First-principles data

Q: What does r2SCAN give for a Ga atom (bonded to 4 O; 3.98 Å from the defect) at an O vacancy (charge 0; the missing O was bonded to 3 In and 1 Ga; nearest metals Ga at 1.8 Å, In at 2.0 Å, In at 2.3 Å, In at 2.6 Å and Ga at 3.6 Å) in amorphous InGaZnO$_{4}$ (a-InGaZnO$_{4}$) (remark: not checked against measurements; a learned potential made the glass; it may ionize in a larger cell; with the core hole its sign may differ)?
A: The initial-state contribution to the Ga 1s binding energy shift from the average over Ga atoms in the defect-free film is 0.21 eV and the defect-induced initial-state shift in the Ga 1s binding energy of the same atom is 0.05 eV.

Task: estimate the rev-vdW-DF2 result for the band of the O-H stretch of OH bonded to two Sr (4 modes per cell) on hydroxylated tetragonal SrTiO3(001), SrO-ended, with 3.3 OH that bridge two Sr and 3.3 lattice OH per nm² (lateral cell size 1.2 nm²) (remark: not checked against measurements; the real surface's full reconstruction is left out).
Answer: infrared intensity per cell for polarization perpendicular to the surface 23 km/mol

Task: estimate the r2SCAN on HSE06 geometries result for C substituting for O in monoclinic gallium(III) oxide (charge +3, spin 1/2, on the O site with 3 Ga at a mean 1.91 Å, about C1 symmetry, nucleus: Ga with 4 O at 1.79 to 1.95 Å, 2.59 Å from the atom with the most spin) (remark: this charge is never the stable one; the isotropic part lacks core polarization; in a test radical the isotropic part was over 25% off the all-electron value).
Answer: isotropic hyperfine parameter a(⁶⁹Ga) 118 MHz and ⁶⁹Ga anisotropic hyperfine parameter b (A∥ = a + 2b) 6.36 MHz

Q: What does r2SCAN give for an O atom (bonded to 1 In and 2 Ga; 3.27 Å from the defect) at an O vacancy holding one H (charge -1; as H on metal; the missing O was bonded to 2 In, 1 Ga and 1 Zn; nearest metals Ga at 2.1 Å, In at 2.1 Å, Zn at 2.4 Å, In at 2.5 Å and In at 3.6 Å) in amorphous indium gallium zinc oxide with an atomic ratio of In:Ga:Zn = 3:2:1 (remark: such values missed their lab check; a learned potential made the glass; metals trap two of the electrons, and in HSE06 such forms are almost never as stable as charge +1; includes a lasting rearrangement of the glass)?
A: The ¹⁷O quadrupole coupling C_Q (eQV_zz/h) is 4.10 MHz and the EFG asymmetry parameter η is 0.78.

Q: What does RPBE on r2SCAN geometries give for Cu substituting for Nb in tetragonal Nb$_{4}$N$_{3}$ (space group I4/mmm) (energetically preferred site among the inequivalent ones) (remark: not checked against measurements)?
A: The dissolution energy of Cu with elemental bulk Cu and Nb as reference states is 2.24 eV.

Task: estimate the r2SCAN-D4//ωB97X-D3(BJ) result for the gas-phase dissociative electron attachment e⁻ + Si(NEt2) → Si⁻ + NEt2 (remark: not checked against measurements).
Answer: thermodynamic threshold (T = 0 K) 2.21 eV

Task: estimate the HISS result for oxygen vacancy with incorporated nitrogen near the interface between amorphous Al$_{2}$O$_{3}$ and the amorphous InGaZnO$_{4}$ beneath it (5.1 Å into the a-Al$_{2}$O$_{3}$ from interface 1) (remark: one site in one model; shallow levels aren't counted).
Answer: equilibrium charge state for E$_{F}$ = E$_{VBM}$ of a-InGaZnO$_{4}$ 1 e and q at E$_{F}$ = E$_{CBM}$ of amorphous InGaZnO$_{4}$ -1 e

Q: What does transition-state theory on rev-vdW-DF2//r2SCAN+rVV10 (no better than guessing on published processes) give for the initial uptake of (cyclopentadienyl)tris(dimethylamido)hafnium after the inhibitor butyl(dimethylamino)dimethylsilane (100 Pa; a layer with a one-molecule gap in each cell wherever it stays) on pair of bare Cu(111) and, as its reference, amorphous HfO$_{2}$ with 6.7 OH/nm² (precursor supplied at 10 Pa) (remark: this method missed its lab check on sticking probabilities; first steps on ideal surfaces, not a film's selectivity; one patch of a glass that a learned potential made; this approach missed its lab check on selectivity; uptake on Cu(111) is rough)?
A: The base-10 logarithm of the uptake rate on Cu(111) relative to HfO$_{2}$ at 150 °C is -1.6, the base-10 logarithm of the uptake rate on Cu(111) relative to HfO$_{2}$ at 250 °C is -2.5 and the base-10 logarithm of the uptake rate on Cu(111) relative to HfO$_{2}$ at 350 °C is -2.8.

Q: What does harmonic transition-state theory on RPBE//rev-vdW-DF2 give for the reaction Al(CH3)2(Cp)* → Al(CH3)2* + (Cp)* on Al-terminated θ-CuAl2(001) (remark: DFT didn't follow the whole path; the reactant is unbound in this method, so this means little)?
A: The log10 k$_{fwd}$ (s⁻¹) at 200 °C is 13.0, the log10 k$_{fwd}$ (s⁻¹) at 300 °C is 13.0 and the log10 k$_{fwd}$ (s⁻¹) at 400 °C is 13.0.

Q: What does CCSD(T)//ωB97X-D3(BJ) give for the gas-phase dissociation ReO3F → ReO2F + O (remark: not checked against measurements; some of this molecule's thresholds have a large triples correction)?
A: The BDE(0 K) is 5.86 eV.

Q: What does r2SCAN on r2SCAN+rVV10 geometries give for a Cl atom (bonded to W; one of 4 alike) of intact adsorbed WOCl4 on amorphous Al2O3 with 7.2 OH per nm² (coverage 0.90 per nm²) (remark: one small patch, and a learned potential made the glass; the surface is metastable, as it has a lower form; a bond of the surface opens)?
A: The ground-state partial charge on Cl from Bader analysis is -0.51 e, the net Bader charge of the core-ionized chlorine atom, core-hole charge included is 0.09 e and the adsorbate Bader electron gain in the core-hole state (overstates charge transfer) is 0.10.

Task: estimate the ωB97M(2)//PBE0-D3(BJ) result for the gas-phase reaction YF → Y + F (remark: not checked against measurements).
Answer: bond dissociation enthalpy at 298 K 675.2 kJ mol⁻¹

Task: estimate the transition-state theory on rev-vdW-DF2//r2SCAN+rVV10 result for the reaction Si-H* + SiMe3(NMe2) → Si-SiMe3* + HNMe2 (SiMe3(NMe2) = (dimethylamino)trimethylsilane) on 2×1-reconstructed Si(100) with both atoms of each dimer terminated by one H apiece (1.18 nm² slab cell, gas phase at 10 Pa) (remark: this method missed its lab check on sticking probabilities).
Answer: activation energy for reaction out of the adsorbed state from the Arrhenius equation at 250 °C 1.29 eV, log10[k(250 °C)/s⁻¹] for the adsorbed precursor state reacting -1.4, log10 of the backward rate constant (s⁻¹) at 250 °C 0.7 and log10 of the reaction probability per surface collision at 250 °C -15.0

Q: What does CCSD(T)//PBE0-D3(BJ) give for the gas-phase reaction Cu(acac)(NH3) → Cu(acac) + NH3 (acac: acetylacetonato)?
A: The bond dissociation enthalpy at 298 K is 119.7 kJ mol⁻¹.

Q: What does HSE06 give for a vacant Zr site in monoclinic zirconium dioxide (space group P2$_{1}$/c) (charge -3, spin 1/2, about C1 symmetry, nucleus: O with 2 Zr at 1.92 to 1.96 Å, 2.86 Å from the atom with the most spin) (remark: this charge is never the stable one)?
A: The smallest-magnitude principal value of the ¹⁷O hyperfine tensor is -1.24 MHz, the ¹⁷O HFC principal value A$_{ii}$ (second largest in magnitude) is -1.75 MHz, the ¹⁷O principal hyperfine coupling constant (largest in magnitude) is -8.98 MHz and the core spin-polarisation contribution to A$_{iso}$(¹⁷O) is 1.73 MHz.

Task: estimate the CCSD(T)//ωB97X-D3(BJ) result for the gas-phase oxidative addition RhCp + HI → RhHCpI (remark: the same calculation in ωB97M-V missed its lab check on transition metals' reaction enthalpies).
Answer: enthalpy change of the reaction at 298 K -252.6 kJ mol⁻¹

Task: estimate the r2SCAN + T-matrix and Boltzmann transport result for V_Si in 4H-silicon carbide (4H, hexagonal silicon site, +2 charge state, defect density 1e20 cm⁻³, electron-phonon scattering neglected, isotropic average) (remark: this method missed its lab check on dopants that give free carriers; the defect's scattering is probably a little low; the change in the bonds probably reaches beyond the atoms calculated; a lower structure may have been missed; this charge state may not be the stable one; sensitive to a small gap between the defect's levels).
Answer: relative decrease in lattice thermal conductivity κ$_{L}$ at 300 K 67 % and increase in inverse thermal conductivity at 300 K 4.8 m K/kW

Task: estimate the HISS result for an N dangling bond (backed by three Al) with S in place of the N near the interface of Al2O3 on Al0.25Ga0.75N(0001) (1.3 Å into the Al0.25Ga0.75N from interface 2, the N face, (000-1), of Al0.25Ga0.75N against Al2O3) (remark: one site in one model; not checked against measurements).
Answer: passivation reaction energy (negative if exothermic) exchanging atoms with orthorhombic S8 and N2 molecules (Fermi level at mid-gap of Al0.25Ga0.75N) -1.28 eV

Task: estimate the r2SCAN+rVV10 result for anion-substituted wurtzite AlN with 2.08 C and 2.08 O atoms per 100 anion sites (σ = 0, Al$_{48}$CN$_{46}$O supercell).
Answer: average Born effective charge of Al perpendicular to the c axis 2.53 e, mean c-axis Born effective charge of Al 2.68 e, average Born effective charge of N perpendicular to the c axis -2.53 e, mean c-axis Born effective charge of N -2.69 e, average Born effective charge of C perpendicular to the c axis -2.52 e and mean c-axis Born effective charge of C -2.91 e

Task: estimate the LAK ΔSCF on r2SCAN geometries result for an In atom (with a share of the trapped electrons; neighbours O at 2.05, 2.19 and 2.21 Å; nearest metal Zn at 2.64 Å; 4.04 Å from the defect) at interstitial H (charge -1; as a hydroxyl; nearest metals Zn at 2.4 Å, Zn at 2.6 Å, Zn at 2.7 Å, Zn at 2.7 Å and Zn at 2.9 Å) in In-Zn-O in the amorphous phase (In:Zn at. ratio 1:1) (remark: not checked against measurements; a learned potential made the glass; it may ionize in a larger cell; metals trap two of the electrons, and in HSE06 such forms are almost never as stable as charge +1; includes a lasting rearrangement of the glass; without the cell's charged background, about 0.2 eV higher per unit of positive charge).
Answer: In 3d XPS binding energy shift vs. the mean over In atoms in the defect-free film -0.47 eV

Q: What does RPBE//rev-vdW-DF2 give for CH3 adsorbed on Mo(110) precovered with 1.7 PhEt per nm² (1.75 nm² cell, PhEt: ethylbenzene) (remark: the same calculation in rev-vdW-DF2 missed its lab check on clean surfaces; the search may have missed a lower arrangement of the layer)?
A: The ΔE$_{ads}$ (negative for stable adsorption) is -1.83 eV.

Task: estimate the CCSD(T)//PBE0-D3(BJ) result for the gas-phase reaction IrCp(chd) → Ir(chd) + Cp (chd: 1,3-cyclohexadiene) (remark: not checked against measurements).
Answer: bond dissociation enthalpy at 298 K 527.2 kJ mol⁻¹

Q: What does TASK on r2SCAN geometries give for Te-substituted Si$_{3}$Ge (P-4m2, 2.08% of Si atoms replaced, dopant density 7.5×10²⁰ cm⁻³) (ordered alloy, periodic array of neutral dopants, site beside 2 Si and 2 Ge, at the undoped r2SCAN lattice, site symmetry mm2, no spin-orbit coupling) (remark: not checked against measurements; another form is close in energy, and other methods may prefer it; the sampled k-points may miss some valleys)?
A: The height of the Fermi level above the conduction band bottom in the undoped crystal with the same free-electron density and a uniform neutralising background is 0.623 eV.

Task: estimate the PBE0-D3(BJ)//ωB97X-D3(BJ) result for the gas-phase dissociation Hf(NMe2)2(NEtMe) → Hf(NMe2)(NEtMe) + NMe2 (remark: not checked against measurements).
Answer: BDE(0 K) 3.86 eV